Calculated properties

Calculations on TiIr₄Zn₂Sn (P4/mmm, no. 123) with DFT (r2SCAN) yield a Vzz at the Ir nucleus of 11.3 ×10²¹ V/m² and an Ir-site field-gradient asymmetry parameter of 0.19.
With DFT (r2SCAN), we obtain for RhPdPtCu (P4mm, no. 99) a Vzz at the Pt nucleus of 3.26 ×10²¹ V/m² and a Pt-site field-gradient asymmetry parameter of 0.00.
Calculations on BaYPt (P4/nmm) with DFT (r2SCAN) yield a Vzz at the Pt nucleus of 3.58 ×10²¹ V/m² and a Pt-site field-gradient asymmetry parameter of 0.00.
With DFT (r2SCAN), we obtain for AgAuSn₄ (P2/m, no. 10) a Vzz at the Au nucleus of -2.26 ×10²¹ V/m², an Au-site field-gradient asymmetry parameter of 0.78, an abs(CQ) for Au of 29.9 MHz and a highest Au NQR frequency of 16.4 MHz.
Calculations on CuAuZn₆ (P-1, no. 2) with DFT (r2SCAN) yield a Vzz at the Au nucleus of 15.7 ×10²¹ V/m² and an Au-site field-gradient asymmetry parameter of 0.01.
Calculations on Pd₈PtBi₂ (Immm, no. 71) with DFT (r2SCAN) yield a Vzz at the Pt nucleus of 2.35 ×10²¹ V/m² and a Pt-site field-gradient asymmetry parameter of 0.06.
With r2SCAN+rVV10, we obtain for Cs₃HgI₃ (R-3, no. 148) a Vzz at the Hg nucleus of 1.36 ×10²¹ V/m² and a Hg-site field-gradient asymmetry parameter of 0.00.
With DFT (r2SCAN), we obtain for Sr8Sn2Ge (C2/m) a Vzz at the Sn nucleus of 8.45 ×10²¹ V/m², a Sn-site field-gradient asymmetry parameter of 0.59, a Vzz at the Ge nucleus of -3.62 ×10²¹ V/m², a Ge-site field-gradient asymmetry parameter of 0.51, an abs(CQ) for Ge of 17.1 MHz and a highest Ge NQR frequency of 2.80 MHz.
Calculations on La4IrSn3 (Pmm2) with DFT (r2SCAN) yield a Vzz at the Ir nucleus of -31.0 ×10²¹ V/m², an Ir-site field-gradient asymmetry parameter of 0.70, an abs(CQ) for Ir of 611 MHz and a highest Ir NQR frequency of 330 MHz.
Calculations on Mg₃IrPd₂ (Cmmm, no. 65) with DFT (r2SCAN) yield a Vzz at the Ir nucleus of 2.83 ×10²¹ V/m², an Ir-site field-gradient asymmetry parameter of 0.13, an abs(CQ) for Ir of 55.9 MHz and a highest Ir NQR frequency of 28.0 MHz.
Calculations on MgAuZn₂ (Cmcm, no. 63) with DFT (r2SCAN) yield a Vzz at the Au nucleus of -6.77 ×10²¹ V/m² and an Au-site field-gradient asymmetry parameter of 0.69.
With r2SCAN+rVV10, we obtain for PtVTe₄ (C2/m, no. 12) a Vzz at the Pt nucleus of -6.59 ×10²¹ V/m² and a Pt-site field-gradient asymmetry parameter of 0.56.
Calculations on Sr2PtGe2 (C2/m) with DFT (r2SCAN) yield a Vzz at the Pt nucleus of 36.6 ×10²¹ V/m² and a Pt-site field-gradient asymmetry parameter of 0.22.
Calculations on CePtIn₄ (Cmcm, no. 63) with DFT (r2SCAN) yield a Vzz at the Pt nucleus of 5.32 ×10²¹ V/m² and a Pt-site field-gradient asymmetry parameter of 0.11.
Calculations on La₆Ir₃Pt (P2₁/m, no. 11) with DFT (r2SCAN) yield a Vzz at the Pt nucleus of -13.4 ×10²¹ V/m² and a Pt-site field-gradient asymmetry parameter of 0.05.
With DFT (r2SCAN), we obtain for V₃Ir₂Pt (Imma, no. 74) a Vzz at the Pt nucleus of 6.22 ×10²¹ V/m² and a Pt-site field-gradient asymmetry parameter of 0.03.
With DFT (r2SCAN), we obtain for La₃IrAu (Pnma, no. 62) a Vzz at the Ir nucleus of -14.9 ×10²¹ V/m², an Ir-site field-gradient asymmetry parameter of 0.09, an abs(CQ) for Ir of 294 MHz, a highest Ir NQR frequency of 147 MHz, a Vzz at the Au nucleus of -20.6 ×10²¹ V/m² and an Au-site field-gradient asymmetry parameter of 0.59.
Calculations on La₂Mg₄IrPd (Amm2, no. 38) with DFT (r2SCAN) yield a Vzz at the Ir nucleus of -26.6 ×10²¹ V/m², an Ir-site field-gradient asymmetry parameter of 0.98, an abs(CQ) for Ir of 525 MHz and a highest Ir NQR frequency of 302 MHz.
Calculations on Ni₂FeSe₆ (C2/m, no. 12) with r2SCAN+rVV10 yield a Vzz at the Ni nucleus of 1.49 ×10²¹ V/m², a Ni-site field-gradient asymmetry parameter of 0.38, an abs(CQ) for Ni of 5.82 MHz, a highest Ni NQR frequency of 2.98 MHz, a Vzz at the Fe nucleus of -10.3 ×10²¹ V/m² and a Fe-site field-gradient asymmetry parameter of 0.61.
With DFT (r2SCAN), we obtain for CmIr₂ (Fd-3m, no. 227) a Vzz at the Ir nucleus of -23.1 ×10²¹ V/m², an Ir-site field-gradient asymmetry parameter of 0.00, an abs(CQ) for Ir of 455 MHz and a highest Ir NQR frequency of 228 MHz.
With DFT (r2SCAN), we obtain for Mg₃HfPt₁₂ (P4/mmm, no. 123) a Vzz at the Hf nucleus of -2.06 ×10²¹ V/m², an abs(CQ) for Hf of 168 MHz and a highest Hf NQR frequency of 36.0 MHz.
Calculations on Au(SeH)Se (C2/m, no. 12) with r2SCAN+rVV10 yield a Vzz at the Au nucleus of 24.1 ×10²¹ V/m², an Au-site field-gradient asymmetry parameter of 0.35, an abs(CQ) for Au of 319 MHz and a highest Au NQR frequency of 162 MHz.
Calculations on CaYAuTe₃ (C2/m, no. 12) with r2SCAN+rVV10 yield a Vzz at the Au nucleus of 9.68 ×10²¹ V/m², an Au-site field-gradient asymmetry parameter of 0.69, an abs(CQ) for Au of 128 MHz and a highest Au NQR frequency of 68.9 MHz.
With DFT (r2SCAN), we obtain for CaIr₆Ge₃Si (P-6m2, no. 187) a Vzz at the Si nucleus of 0.95 ×10²¹ V/m².
With DFT (r2SCAN), we obtain for MnFePt₂ (Cmmm, no. 65) a Vzz at the Pt nucleus of 9.57 ×10²¹ V/m² and a Pt-site field-gradient asymmetry parameter of 0.10.
Calculations on Sc₃NiIr₂ (P4/mmm, no. 123) with DFT (r2SCAN) yield a Vzz at the Ir nucleus of 8.49 ×10²¹ V/m² and an Ir-site field-gradient asymmetry parameter of 0.00.
With DFT (r2SCAN), we obtain for Pt2NbGa (P63/mmc) a Vzz at the Pt nucleus of -1.14 ×10²¹ V/m² and a Pt-site field-gradient asymmetry parameter of 0.00.
Calculations on Ag₂Au (C2/m, no. 12) with DFT (r2SCAN) yield a Vzz at the Au nucleus of 5.61 ×10²¹ V/m², an Au-site field-gradient asymmetry parameter of 0.85, an abs(CQ) for Au of 74.2 MHz and a highest Au NQR frequency of 41.4 MHz.
Calculations on LaPt₃Au₂ (P6/mmm, no. 191) with DFT (r2SCAN) yield a Vzz at the Pt nucleus of -22.2 ×10²¹ V/m² and a Pt-site field-gradient asymmetry parameter of 0.86.
With DFT (r2SCAN), we obtain for Sc₂AuGa₂ (P4/mbm, no. 127) a Vzz at the Au nucleus of 6.34 ×10²¹ V/m² and an Au-site field-gradient asymmetry parameter of 0.00.
Calculations on TiTa₂Pt (P4₂/mmc, no. 131) with DFT (r2SCAN) yield a Vzz at the Pt nucleus of 5.09 ×10²¹ V/m² and a Pt-site field-gradient asymmetry parameter of 0.45.
Calculations on Sc₃Zr₃IrTe₂ (P-62m, no. 189) with DFT (r2SCAN) yield a Vzz at the Ir nucleus of 38.1 ×10²¹ V/m², an Ir-site field-gradient asymmetry parameter of 0.00, an abs(CQ) for Ir of 752 MHz and a highest Ir NQR frequency of 376 MHz.